Computed values

Within r2SCAN shifted to the HSE06 gap, Sr6Sb2O11 (P1, #1) is found to have an index of refraction at 3° to the b-axis for a wavelength of 589 nm of 1.84, a n (λ = 589 nm, E at 33° to a) of 1.84 and a 589 nm index of refraction with vibration direction nearly normal to (001) of 1.86.